| formula | space group | system | theory | remark | result |
|---|---|---|---|---|---|
| amorphous indium-zinc oxide (1:1 In:Zn) | - | O atom (bonded to 1 In and 3 Zn at 1.96 to 2.12 Å), pristine, quenched model 3 | r2SCAN | such values missed their lab check; a learned potential made the glass; the sign means little, as η is near 1 | NQCC C_Q for ¹⁷O -2.04 MHz; EFG asymmetry parameter η 0.96 |
| (001)Si/SiO₂ structure (model no. 3) | - | Si dangling bond (backed by three O) with added F (charge 0; 3.9 Å into the amorphous SiO2 from the interface; nearest its centre are Si at 0.8 Å, F at 0.8 Å and O at 2.0 Å) in a stack | PBEsol on HSE06 geometries | atoms' shifts narrowly missed their lab check; one small model of the interface | initial-state Si 2p binding energy shift due to the defect, for a single atom 0.8 Å from the defect centre 0.63 eV; defect-induced initial-state O 1s binding-energy shift averaged over 3 atoms 2.0 Å from the defect center 0.14 eV; initial-state Si 2p binding energy shift due to the defect, for a single atom 3.2 Å from the defect centre 0.05 eV; initial-state O 1s binding energy shift due to the defect, for a single atom 3.2 Å from the defect centre -0.01 eV; defect-induced initial-state Si 2p binding-energy shift averaged over 2 atoms 3.5 Å from the defect center 0.06 eV; initial-state O 1s binding energy shift due to the defect, for a single atom 3.7 Å from the defect centre -0.06 eV |
| H atom transfer from adsorbed CH₃CH(CH₃)NH to the Al-terminated θ-CuAl₂(001) surface, leaving CH₃CH(CH₃)N* | - | - | RPBE//rev-vdW-DF2 | - | transition-state energy relative to the adsorbed reactant 1.30 eV |
| α-quartz SiO₂ | - | complex formed by C substituting for Si and Al substituting for Si, charge -1, atom: Al with 4 O at 1.73 to 1.77 Å, part of the defect | r2SCAN ΔSCF | such values missed their lab check, which had only other elements | ΔEB(Al 2p) relative to Al_Si (q = -1) 0.45 eV; initial-state Al 2p binding-energy shift with respect to the Al_Si defect with charge -1 0.45 eV; core-hole screening contribution to the Al 2p binding-energy shift with respect to substitutional Al_Si with charge -1 0.00 eV |
| amorphous In-Ga-Zn oxide (In:Ga:Zn = 1:3:6) | - | Zn atom (bonded to 4 O; 3.75 Å from the defect) at an O vacancy (charge 0; the missing O was bonded to 1 In and 2 Zn; nearest metals Zn at 1.6 Å, Zn at 1.7 Å, In at 1.9 Å, Zn at 3.0 Å and Zn at 3.0 Å) | HSE06 on r2SCAN geometries | such values missed their lab check; a learned potential made the glass; the sign means little, as η is near 1 | ⁶⁷Zn quadrupole coupling constant (C_Q) -14.4 MHz |
| amorphous Ga2O3 | - | reaction Ga-O + H2O → Ga-OH + H-O of one molecule with one Ga-O bond, at one 1.89 Å bond picked for a low transition state, with the attacked Ga bonded to 5 O, and the leaving O to 3 Ga at angles of 103° and 118° to the bond, in the product | r2SCAN+rVV10 | a learned potential made the glass; other bonds change too | q_Bader(attacked Ga) 1.96 e; Bader charge q(O) of the leaving atom -1.29 e; Bader effective charge of the O atom originating from the molecule -1.31 e; Bader effective charge of the H atom that undergoes transfer 0.66 e |
| scission of surface-bound MoO(CH₂CHCH₂) into surface-bound MoO and CH₂CHCH₂ on Mo(321) | - | - | harmonic transition-state theory on RPBE//rev-vdW-DF2 | - | log10 kf(200 °C) in s⁻¹ 7.3; log10 kf(300 °C) in s⁻¹ 8.3; log10 kf(400 °C) in s⁻¹ 9.1; log10(k_rev/s⁻¹) at 300 °C, per site at unit coverages 3.5 |
| orthorhombic nickel silicide (NiSi) | Pnma, orthorhombic | MnP-type, b < a < c, (001)[010] shear, all other stress components relaxed | r2SCAN | - | initial shear modulus 121 GPa |